DFT results

Task: estimate the DFT-r2SCAN result for the Zn-O pair (Zn on Cu's site and interstitial O) in cubic Cu (space group #225) (108-site supercell, pair separation 3.16 Å, 3 common host neighbors, O coordinated by 6 Cu).
Answer: minimum O-Cu distance 1.96 Å